First-principles data

DFT (LDA) gives cubic perovskite BaNbO3 (Pm-3m) a bulk elastic modulus of 203 GPa.

SevenNet-l3i5 (machine-learned potential) predicts that HfTiNbN3 (P3m1) has a bulk elastic modulus of 239 GPa.

PET-MAD-S 1.6 (machine-learned potential) predicts that Cd$_2$SnF$_6$ (Cmcm, orthorhombic) has a bulk elastic modulus of 98 GPa.

PET-MAD-S 1.6 (machine-learned potential) predicts that TiHfN$_2$ (P$\bar{6}$m2, hexagonal) has a bulk elastic modulus of 234 GPa.

rigid-ion Morse (force field) predicts that cubic ZrO$_2$ (Fm$\bar{3}$m, cubic) has a bulk elastic modulus of 303 GPa. Experimentally, ZrO2 (cubic, Fm-3m) has a bulk modulus of 239 GPa (film, nanostructure, nanocrystalline, 5-10 nm grains, stabilizer-free, derived from indentation, nanoindentation).

DFT-PBE predicts that HfFe$_2$BaO$_6$ (P4/mmm, tetragonal) has a bulk elastic modulus of 152 GPa.

DFT-PBE gives La2PbSnO6 (R-3) a bulk elastic modulus of 85 GPa.

GFN1-xTB (tight binding) gives Al$_2$InP$_3$ (P3m1, trigonal) a bulk elastic modulus of 69 GPa.